First-principles data

[r²SCAN] Co (space group Fm-3m), Cu-O pair (Cu on Co's site and interstitial O), 108-site supercell, 3.05 Å apart, sharing 3 host neighbours, O beside 6 Co: shortest O-Co interatomic distance = 1.92 Å